Computed values

* gaseous GaI3: PBE0-D3(BJ) r(Ga-I) between the central atom and the ligand 2.462 Å, IAO charge on the central Ga 0.28 e, atoms-in-molecules (AIM) charge of the central Ga atom 1.08 e
* gaseous [GaI]2: PBE0-D3(BJ) r(Ga-I) between the central atom and the ligand 2.881 Å, IAO charge on the central Ga 0.18 e, atoms-in-molecules (AIM) charge of the central Ga atom 0.58 e, through-space distance between the two central atoms 3.969 Å